First-principles data

*CH₂CCH → *CHCCH + *H over Mo(111)
functional: RPBE//rev-vdW-DF2
remark: not checked against measurements
energy of reaction with all species adsorbed separately: -0.10 eV

the reaction Ni(CH2CHCH2)(Cp)* → Ni(CH2CHCH2)* + (Cp)* on Ni/Si-terminated NiSi(111) precovered with 13.0 Si per nm², 1.16 nm² cell
functional: optB88-vdW//rev-vdW-DF2
remark: this method puts whole depositions too far uphill
energy of reaction with all species adsorbed separately: -2.10 eV

pristine TiN(100), reaction SiH2I2 → SiH2I* + I* at a full inhibitor layer of aniline (bound by aniline → C6H6N* + ½ H2; 4.5 per nm²), cell footprint 1.78 nm²
functional: optB88-vdW//r2SCAN+rVV10
remark: not checked against measurements
ΔE_rxn (separated reactants → adsorbed products): 0.34 eV

the reaction Si2H6* → SiH3SiH2* + H* on Si-terminated CoSi2(111) precovered with 6.3 CH2CHCH2 per nm², 1.12 nm² cell
functional: rev-vdW-DF2
remark: not checked against measurements; the surface itself rearranges; the layer rearranges into a higher form than its reference, and a lower one may exist; the search may have missed a lower arrangement of the layer
energy of reaction with all species adsorbed separately: 0.83 eV

Ti(0001) with its terrace covered by 0.8 F per nm², etch step *TiF + *F → TiF2(g) (the Ti is an adatom, and takes F from the terrace), simulation cell with a 1.19 nm² cross-section parallel to the surface
functional: r2SCAN+rVV10
remark: not checked against measurements; r2SCAN+rVV10's magnetism here may be an artefact; the open-shell product is less sure
net reaction energy after product desorption: 4.27 eV
desorption energy of the product molecule: 3.74 eV
product desorption energy, starting from its lowest-energy adsorption mode found: 4.06 eV

the reaction Mo(NH2)Cl2* → Mo(HCl)(NH)Cl* on Mo/N-terminated β-Mo2N(001)
functional: rev-vdW-DF2
remark: this method puts whole depositions too far uphill
energy of reaction with all species adsorbed separately: 1.73 eV

the reaction CH3NCH2* → CH3NCH* + H* on Cu(111)
functional: rev-vdW-DF2
remark: not checked against measurements
energy of reaction with all species adsorbed separately: 0.37 eV

CH₃CNCH₃(a) → CH₃CNCH₂(a) + H(a) on the Al-terminated (001) face of θ-CuAl₂
functional: r2SCAN+rVV10//rev-vdW-DF2
remark: not checked against measurements
energy of reaction with all species adsorbed separately: 0.32 eV